Within hybrid DFT (HSE06), zirconium(IV) silicate (I4_1/amd) ((110)-plane biaxial strain: +1.5%) is found to have a calculated min. direct gap of 6.671 eV.

Within vdW-DF3-opt2, fcc zinc metal is found to have a density of states within about 0.2 eV of the Fermi energy of 0.304 states/eV per atom and a Fermi velocity averaged over the Fermi surface of 14.89 10⁵ m/s.

ZrOHI (R-3m) (at 4 GPa) was studied in r2SCAN+D3(BJ), where its softest optical mode frequency at q = 0 (negative if unstable) equals 63.66 cm-1.

AlZn3 (R-3m) was studied in HISS, where its density of states within about 0.2 eV of the Fermi energy equals 0.233 states/eV per atom and its Fermi velocity averaged over the Fermi surface equals 15.93 10⁵ m/s.

cubic spinel cadmium indium oxide was studied in sX-LDA, where its calculated electronic band gap equals 2.3 eV.

Within DFT (PBEsol), InPO4 (Cmmm) (remark: doubtful: two programs disagree under PBEsol) is found to have a softest optical mode frequency at q = 0 (negative if unstable) of -51.24 cm-1.

Na2YSbTe4 (P2/m) was studied in HLE17, where its direction-averaged hole mass m_h (harmonic mean) equals 0.416 m_0.

Within hybrid DFT (HSE06), Mg2SeTe (R3m) ((0001)-plane biaxial strain: -1.2%) is found to have a calculated min. direct gap of 2.560 eV, a strain energy of 2.165 meV per atom and an avg. in-plane stress (+ = tension) of -0.954 GPa.

Within HSE12s+SOC, RuPtO4 (Cmmm) (under an applied pressure of 4 GPa) is found to have a V/N of 10 A^3/atom.

Within hybrid DFT (HSE06), L21 TaCo2Al (-1.5% [110] uniaxial strain) is found to have a V/N of 13 A^3/atom.

Within DFT (PBEsol), strontium difluoride (P-62m) (lattice parameters set to BaF2 values) (remark: without LO-TO splitting) is found to have an ω_max(Γ) of 291 cm-1. In experiments on unstrained SrF2 (fluorite, Fm-3m), the highest zone-centre phonon is 383 cm⁻¹ (300 K).

La2RhAu (Amm2) was studied in BEEF-vdW, where its V/N equals 27 A^3/atom.

Rb2Li2CaZnSe4 (C222) (applied [010]–[001] shear of +3.38%) was studied in DFT (r2SCAN) (remark: without LO-TO splitting), where its ω_max(Γ) equals 400 cm-1.

Li3Mg2BiO6 (C2/m) was studied in r2SCAN-L, where its calculated min. direct gap equals 2.383 eV.

Ti4RhPd (P4/mmm) ((001)-plane biaxial strain: -3%) was studied in DFT (PBEsol) (remark: without LO-TO splitting), where its ω_max(Γ) equals 331 cm-1.

Rh2ZnGe (P4/mmm) was studied in PET-MAD-S 1.6 (machine-learned potential), where its V/N equals 14 A^3/atom.